DFT results

α-cristobalite SiO2(101) with 4.9 Q³ silanols/nm², C atom (in C4H13N2O3Si; bonded to 2 H, N and O) of the adsorbed product of the step O-SiH(NMe2)2* + O3 → O-SiH(NMe2)(NMeCH2-OOOH)* (earlier: SiH(NMe2)3 binds at O-H and loses NMe2 as HNMe2), adsorbate coverage of 0.61 per nm²; PBEsol ΔSCF on r2SCAN+rVV10 geometries (remark: not checked against measurements; the product may have lower forms); C 1s core-level shift relative to C bonded to 3 H and N in gas-phase SiH(NMe2)3 1.74 eV
Si (silicon), boron-selenium pair (B_Si–Se_Si), charge 0, spin 1/2, about Cs symmetry, nucleus: B with 3 Si at 2.07 Å and 1 Se at 2.38 Å, part of the defect, 4.1 Å from the atom with the most spin; r2SCAN on HSE06 geometries (remark: probably depends on the cell's size; in a test radical the isotropic part was over 25% off the all-electron value); isotropic component of the boron-11 hyperfine interaction 18.7 MHz; dipolar hyperfine coupling T of ¹¹B (A∥ = a_iso + 2T) 5.45 MHz